BaSrHfTiO6 [F-43m]
functional: r²SCAN
remark: doubtful: it includes the strain energy of another functional's geometry
BaSrTi2O6–BaSrHf2O6 mixing energy (I4mm endmembers as reference): 2.458 meV atom⁻¹